Simulation summary

## otherwise hydrogen-covered silicon (001)-(2×1) surface with SB steps in the rebonded configuration, reaction Si3H8(g) → SiH(SiH3)2* + H* (dissociative adsorption) at the two atoms of the upper terrace's last dimer (bare Si and bare Si), 4.73 nm² cell
r2SCAN+rVV10 results
Si-Si distance at the transition state (a bond that the reaction forms): 2.94 Å
H-Si distance at the transition state (a bond that the reaction forms): 1.62 Å
Si-H distance at the transition state (a bond that the reaction breaks): 1.70 Å
lower bound on the transition state's imaginary frequency: 95 cm-1